crystal & space group & case & functional & calculated widest gap near the Fermi level [eV] & calculated gap between filled and empty levels [eV] \\
\hline
Cd7 Mg1 S4 Se4 & P1 & Zn$_{Cd}$ defect (site 2 of 7), substituted fraction x = 1/14 & M06-SX & 2.126 & 2.126 \\